{"compound": "V2S5 (divanadium pentasulfide)", "space_group": "Cmmm", "system": "pressure: 0.5 GPa", "method": "LDA", "largest atomic spin magnetic moment [μ_B]": 0.073}
{"compound": "Ca2Mn2SiO7", "space_group": "P21", "method": "r2SCAN", "largest atomic spin magnetic moment [μ_B]": 3.660}
{"compound": "CsFe2O3", "space_group": "C2/m", "method": "r2SCAN", "largest atomic spin magnetic moment [μ_B]": 4.100}
{"compound": "rutile FeF2", "space_group": "P42/mnm", "system": "+1% biaxial strain in the (001) plane", "method": "rSCAN", "largest atomic spin magnetic moment [μ_B]": 3.433, "experiment": "unstrained FeF2 (P42/mnm): ordered moment 4 μB (for Fe, 23 K)"}
{"compound": "RbPCrO4", "space_group": "Pna21", "method": "r2SCAN", "largest atomic spin magnetic moment [μ_B]": 3.700}
{"compound": "Li8Cu3Co2O10", "space_group": "Cm", "method": "PBE+U", "largest atomic spin magnetic moment [μ_B]": 1.870}
{"compound": "NbNi9Zn2", "space_group": "P4/mmm", "method": "WC", "largest atomic spin magnetic moment [μ_B]": 0.395}
{"compound": "MnTi2O4", "space_group": "Fd-3m", "method": "PBE+U", "largest atomic spin magnetic moment [μ_B]": 4.500}
{"compound": "Y4Co2NiAl16", "space_group": "P4/mmm", "method": "PBE", "largest atomic spin magnetic moment [μ_B]": 0.000}
{"compound": "Mn3SSe2", "space_group": "C2/m", "system": "ε_biax = +4.5% in the (010) plane, all other strains zero", "method": "PBE", "largest atomic spin magnetic moment [μ_B]": 4.194}
{"compound": "Li2FeNiF6", "space_group": "P-1", "method": "r2SCAN", "largest atomic spin magnetic moment [μ_B]": 3.680}
{"compound": "Sr2Cu2CoO5", "space_group": "C2", "method": "PBE+U", "largest atomic spin magnetic moment [μ_B]": 2.480}
{"compound": "Mn2Sb2Fe2O9", "space_group": "P21/c", "method": "PBE+U", "largest atomic spin magnetic moment [μ_B]": 4.200}
{"compound": "FeZnAsCl", "space_group": "Cm", "system": "+2.4% biaxial strain in the (001) plane, other dimensions held", "method": "PBE+D3(BJ)", "largest atomic spin magnetic moment [μ_B]": 3.207, "E_strain [meV per atom]": 7.580, "average in-plane stress (tensile positive) [GPa]": 2.304}
{"compound": "Cs2LiV3F12", "space_group": "R-3m", "method": "PBE+U", "largest atomic spin magnetic moment [μ_B]": 1.900}
{"compound": "TiBiFe2O6", "space_group": "R3", "method": "HSE06", "largest atomic spin magnetic moment [μ_B]": 4.132}